DFT results

| formula | case | theory | remark | reaction energy (each species adsorbed separately) [eV] |
|---|---|---|---|---|
| loss of one H atom from adsorbed H2O to the Ru(0001) surface, leaving OH* and H*, at a CH3 precoverage of 6.9 per nm² | supercell area of 1.02 nm² | rev-vdW-DF2 | not checked against measurements | -0.21 |